Calculated properties

tetragonal BeCu2SiS4 (I-4, tetragonal)
functional: PET-OMAD-S (machine-learned potential)
ΔE relative to the I-42m configuration: -28.59 meV per atom

trigonal SiP2O6F2 (P-3, trigonal), (0001) in-plane biaxial strain of -1.5%
functional: HLE16
electron band mass: 0.91 m0

orthorhombic HgZnSeTe (Pmn2_1, orthorhombic), uniaxial strain ε = -1% along [100]
functional: Stillinger-Weber (force field)
atomic volume: 27.7 Å3/atom

rhombohedral Y3C (R-3m, rhombohedral)
functional: revTPSS
computed bandgap: 0.00 eV

tetragonal Ta3Pb (I-42m, tetragonal), (110) in-plane biaxial strain of -1.5%
functional: HSE06
atomic volume: 19.5 Å3/atom

trigonal Li2CdSTe (P3m1, trigonal), (0001) in-plane biaxial strain of +4.5%
functional: HSE06
computed bandgap: 2.42 eV

monoclinic Y3CoC4 (C2/m, monoclinic)
functional: HSEsol
atomic volume: 14.0 Å3/atom

orthorhombic Mo3Rh4Co (Cmm2, orthorhombic)
functional: r2SCAN
θD from the mean sound velocity: 425.6 K

trigonal Mo3Co2NiSi3 (P3m1, trigonal), uniaxial strain ε = -1% along [1-100]
functional: PBEsol
DOS within ~0.2 eV of EF: 0.603 states/eV per atom
energy relative to the unstrained structure: 0.373 meV per atom
longitudinal stress in uniaxial tension (+) or compression (−): -0.962 GPa

trigonal Nb3TeS5 (P31m, trigonal)
functional: r2SCAN+D3(BJ)
crystal density: 5.056 g/cc
nearest-neighbor distance averaged over all atoms: 2.496 Å
lattice parameter a: 5.905 Å
c lattice constant: 6.162 Å
average Nb-site bond length (6 nearest neighbors): 2.526 Å

orthorhombic ZrPd3Si5 (Imm2, orthorhombic)
functional: mBEEF
DOS within ~0.2 eV of EF: 0.315 states/eV per atom

hexagonal Hf4MgN2O (P-6m2, hexagonal)
functional: r2SCAN
crystal density: 11.31 g/cc
nearest-neighbor distance averaged over all atoms: 2.344 Å
lattice parameter a: 3.194 Å
c lattice constant: 13.00 Å
average O-site bond length (6 nearest neighbors): 2.375 Å

tetragonal Hf2CrNi (P4/mmm, tetragonal)
functional: r2SCAN
atomic volume: 16.4 Å3/atom

hexagonal Y3Ni2Ag3 (P-62m, hexagonal), (0001) in-plane biaxial strain of -2%
functional: r2SCAN
lattice parameter a: 7.040 Å
c lattice constant: 3.725 Å
crystal density: 7.351 g/cc
nearest-neighbor distance averaged over all atoms: 2.784 Å
shortest Ni–neighbor distance in the first coordination shell: 2.757 Å
maximum first-shell bond length around nickel: 2.830 Å

monoclinic KTaI6 (C2/m, monoclinic)
functional: HSE06+D3
computed bandgap: 1.78 eV

Ir6CdAl5 (Cmmm)
functional: LDA
remark: doubtful: it includes the strain energy of another functional's geometry
formation enthalpy: -0.74 eV atom⁻¹